Calculated properties

- adsorbate-free Si(100) with buckled Si-Si dimers in a p(2×2) arrangement, surface Si atom (bonded to 3 Si, and to Cl of the adsorbate; 0.4 Å below the adsorbate-free surface's top heavy atom; one of 4 alike) beside reacted GeCl4 (split into Cl2Ge (on Si) and 2 × Cl (on Si)), adsorbed at an areal density of 0.85/nm²: r2SCAN+rVV10 (remark: other products may be lower) shortest bond length Si-Si 2.35 Å, longest bond length Si-Si 2.41 Å, bond length Si-Cl (to the adsorbate) 2.31 Å